Computed values

DFT-r2SCAN predicts that a neutral B interstitial in CoNi7 (space group Fm-3m) (32-atom cell, Ni-rich) (remark: doubtful: it includes the strain energy of another functional's geometry) has an E$_f$ of 0.82 eV.
r2SCAN+rVV10 gives a neutral Cu-on-Ir antisite (site 2 of 2) in Ti2Ir2CoCuAl2 (space group P-4m2) (32-atom cell, from the pure elements) (remark: doubtful: it includes the strain energy of another functional's geometry) an E$_f$ of 1.72 eV.
rev-vdW-DF2 predicts that a neutral antimony antisite on the gallium site (Sb$_{\mathrm{Ga}}$) (site 5 of 5) in Ga$_5$InP$_3$Sb$_3$ (space group P1) (supercell size: 24 atoms, reference: pure elements) (remark: doubtful: it includes the strain energy of another functional's geometry) has an E$_f$ of 1.89 eV.
LAK predicts that a neutral tungsten vacancy (V$_{\mathrm{W}}$) (next to 2 Ti and 6 W) in W$_7$Ti (space group Im$\bar{3}$m) (32-atom host supercell, W-rich regime) (remark: doubtful: it includes the strain energy of another functional's geometry) has an E$_f$ of 3.76 eV.